r²SCAN+rVV10 gives initially unpassivated InP(110) with chlorine adsorbed to an areal density of 2.7 atoms/nm² (in-plane supercell area: 1.47 nm2) (remark: a rebuilt layer, which a real surface needn't reach; this method missed its lab check on level shifts) a modification-induced vacuum level shift, measured against the potential deep inside the slab of 0.73 eV.